Simulation summary

| Crystal | Case | Method | Remark | Distance from the vacancy site to its 3 nearest In neighbors [Å] | Distance from the vacancy site to the 4th closest In atom [Å] |
|---|---|---|---|---|---|
| InN | V_N, charge +1 | hybrid DFT (HSE06) | a lower structure may have been missed; this charge state may not be the stable one | 2.16 | 2.21 |